DFT results

With r²SCAN, we obtain for CuIn₂PSe₂ (I4̄m2) a lattice constant a of 4.148 Å, a length of lattice vector c of 17.43 Å, a density ρ of 5.340 g/cm³ and an average distance from each atom to its closest neighbor of 2.489 Å.
With GGA-PBEsol, we obtain for LuAgS2 (C2) a polycrystalline shear wave velocity of 1.981 km/s and a θD from the mean sound velocity of 242.4 K.
Calculations on Hf₂W₂N₃ (Imm2) with r2SCAN+SOC yield a mean atomic volume of 12.0 Å³ per atom.
With PET-OMAD-S (machine-learned potential), we obtain for Ge₂SnS₂Se (Cm) a mean atomic volume of 21.6 Å³ per atom.